First-principles data

| Formula | Space group | Theory | Remark | Magnetic moment [μB/atom] |
|---|---|---|---|---|
| tetragonal SrNiSi | P4/nmm | r2SCAN+rVV10 | - | 0.00 |
| (H3O)CoCl3 | P63 | DFT (r2SCAN) | - | 0.00 |
| cubic ZnHfF₆ | Fm3̄m | DFT (PBE) | - | 0.00 |
| trigonal Bi₃Te₃BrCl₂ | P31m | r2SCAN+rVV10 | - | 0.00 |
| CaMg7Te16O40 | P222 | HSEsol | - | 0.00 |
| tetragonal KIO₄ | I4₁/amd | DFT (r2SCAN) | - | 0.00 |
| monoclinic CaFeGeO₅ | C2/c | DFT (r2SCAN) | - | 0.00 |
| cubic Ta₂RhIrSn₂ | F4̄3m | DFT (r2SCAN) | - | 0.00 |
| orthorhombic Sr₂MnAs₂ | Ibam | r2SCAN+rVV10 | - | 0.00 |
| tetragonal LaPtGe | I4₁md | DFT (PBE) | - | 0.00 |
| cubic LiBrF₆ | Fm3̄m | DFT (r2SCAN) | - | 0.00 |
| cubic Cs₂LiAlF₆ | Fm3̄m | hybrid DFT (HSE06) | - | 0.00 |
| tetragonal Cs₂LiYBi₂ | P4₂/nmc | r2SCAN+rVV10 | - | 0.00 |
| tetragonal LuCo₅Pt₄ | I4/mmm | DFT (r2SCAN) | the magnetic order is undecided | 1.04 |
| tetragonal Ta₃W₆As | P4/nmm | DFT (r2SCAN) | - | 0.00 |
| hexagonal TlAs₄O₆I | P6/mmm | r2SCAN+rVV10 | - | 0.00 |
| monoclinic CsTlO | C2/m | r2SCAN+rVV10 | - | 0.00 |
| orthorhombic TaRhGe | Pnma | DFT (r2SCAN) | - | 0.00 |
| orthorhombic C₂N₂S₂ | Fdd2 | r2SCAN+D4 | - | 0.00 |
| Ag2MnO4Cl | P4/nmm | r2SCAN+rVV10 | - | 0.00 |
| hexagonal BaZnGa | P6₃/mmc | DFT (r2SCAN) | - | 0.00 |
| tetragonal Na₂PbHfF₈ | I4̄ | DFT (r2SCAN) | - | 0.00 |
| rhombohedral TiInB | R3̄m | DFT (r2SCAN) | - | 0.00 |
| monoclinic BaSi₃P₂Se₄ | C2/c | r2SCAN+rVV10 | - | 0.00 |